DFT results

| Formula | Case | Method | Remark | Result |
|---|---|---|---|---|
| SiO2(101) (α-cristobalite) with a surface hydroxyl density of 4.9 nm⁻² in the form of single silanols | etch step H(g) → H (on its neighbour O), with none of the surface's bonds parted (the first reaction of H• near the Si-O back bond of (*O)2(*S)SiF; S in place of one of the site's O neighbours), 1.63 nm² supercell | r2SCAN+rVV10 | - | ZPE correction to the activation energy from the adsorbed state 0.03 eV; zero-point vibrational energy correction to the TS energy, with separated reactants as the zero of energy 0.06 eV; ZPVE correction to the adsorption energy before reaction 0.04 eV; ΔZPE of reaction (separated reactants → product) 0.25 eV |
| polar orthorhombic (Pca21) HfO2 with Te on 12.5% of the cation sites | stress-free, one quasi-random Hf28Te4O64 cell, uniform polarization reversal with oxygen crossing the cation planes, through Pbcm | r2SCAN+rVV10 | this method missed its lab check; real films switch at far lower fields | intrinsic coercive field from the maximum slope of the switching path, forward 19.5 MV/cm; backward intrinsic coercive field (maximum-slope estimate from the switching path) 20.4 MV/cm |